Simulation summary

We ran rSCAN on intermetallic Fe₄RhGa₅ (space group P4/mmm) and found that its density of states within about 0.2 eV of the Fermi level is 0.809 states/eV per atom, its spin polarisation near the Fermi level is -59.64 % and its largest spin moment on one atom is 2.174 μB.
When Cu2CdSnTe4 (space group Aem2) is calculated with r2SCAN, the volume is 30.4 Å³ per atom.
We ran HSE06 on BaSiO3 (space group R-3m) (+1.5% biaxial strain in the (0001) plane) (remark: doubtful: two programs disagree under PBEsol) and found that its energy relative to the unstrained cell is 5.357 meV/atom.
We ran PBEsol on HfSeI₂ (space group R3m) (remark: doubtful: it relaxed to a cell whose proportions differ from the given one's by over 8%; without LO-TO splitting) and found that its highest zone-center phonon frequency is 289 cm⁻¹.
We ran r2SCAN on MgHg2Zn3Te6 (space group P3m1) and found that its formation energy is -0.49 eV per atom.
When intermetallic Y₂Ni₂In (space group Immm) is calculated with BEEF-vdW, the formation energy is -0.49 eV per atom.
We ran PBEsol on HfMnIr (space group Imma) and found that its density of states within about 0.2 eV of the Fermi level is 0.894 states/eV per atom and its largest spin moment on one atom is 2.106 μB.
When BaSrSn4 (space group P2/m) is calculated with PBEsol, the formation energy is -0.59 eV per atom.
We ran vdW-DF-cx on SnGe9 (space group I-4m2) and found that its density of states within about 0.2 eV of the Fermi level is 0.025 states/eV per atom.
We ran AM05 on Rb₂NaCoH₆ (rubidium sodium cobalt hydride) (space group P3̄m1) (under +1.2% shear between [0001] and [11̄00]) and found that its calculated band gap is 1.88 eV.
We ran LDA on intermetallic CaAg₆Pb₂ (space group P4/mmm) and found that its volume is 20.7 Å³ per atom.
When Nb11Ta (space group Cmmm) is calculated with HSE06, the volume is 17.9 Å³ per atom.
We ran OFR2 on intermetallic CuFe₆Ni₇ (space group P4/mmm) (under an applied pressure of 1.5 GPa) and found that its net magnetic moment is 1.46 μB per atom.
When intermetallic VFeCoRh (space group Pmmm) is calculated with PBEsol+SOC, the density of states within about 0.2 eV of the Fermi level is 0.876 states/eV per atom, the largest spin moment on one atom is 1.567 μB and the largest orbital moment on one atom, in size is 0.054 μB.
When NbPtS₂Se₂ (space group Pm) (under an applied pressure of 2 GPa) is calculated with HSE06+D3(BJ), the calculated band gap is 0.00 eV.
We ran PBEsol on intermetallic Pd₂Ga (space group C2/m) and found that its bulk modulus is 174 GPa.
We ran rSCAN on cubic perovskite potassium niobium oxide (under uniaxial strain of +3% in the [001] direction, other dimensions fixed) and found that its median energy of the optical transitions is 5.307 eV.
When Ba₂IrPtSe₆ (barium iridium platinum selenide) (space group Fm3̄m) is calculated with MACE-MPA-0 (machine-learned potential) (remark: without LO-TO splitting), the highest zone-center phonon frequency is 189 cm⁻¹.
When NaCuMnSe₂ (sodium copper manganese selenide) (space group Cm) (-1.6% biaxial strain parallel to (001)) is calculated with r2SCAN, the lattice constant a is 6.971 Å, the lattice constant b is 4.027 Å, the lattice constant c is 7.238 Å, the density is 4.894 g/cm³, the mean distance to the nearest neighbour is 2.563 Å and the shortest distance from Cu to its first shell of neighbours is 2.450 Å.
When MoTaS2Se2 (space group P-6m2) (+1.6% biaxial strain in the (0001) plane, other dimensions held) is calculated with rVV10, the density of states within about 0.2 eV of the Fermi level is 0.482 states/eV per atom.
We ran WC on intermetallic Ta₂RuCo (space group P4/mmm) (under an applied pressure of 4 GPa) and found that its net magnetic moment is 0.00 μB per atom.
We ran HSE06+D3 on C₁₆H₁₁IO (space group P1) and found that its volume is 11.2 Å³ per atom.
We ran r2SCAN+D3(BJ) on C₁₄H₁₂N₂Se₄ (space group P1̄) and found that its volume is 10.9 Å³ per atom.
We ran PBE0 on ZnTl₃AsSe₄ (space group P1) and found that its calculated band gap is 1.35 eV.